Calculated properties

- SiH$_{2}$I$_{2}$ on Si-terminated NiSi$_{2}$(111) with 8.7 Cl atoms per nm² preadsorbed, slab cell with a surface area of 1.15 nm²: r2SCAN+rVV10//rev-vdW-DF2 (remark: the same calculation in rev-vdW-DF2 missed its lab check on clean surfaces; the surface itself rearranges) adsorption energy (negative if bound) -0.38 eV, change in adsorption energy from the clean surface (positive if weaker) 0.16 eV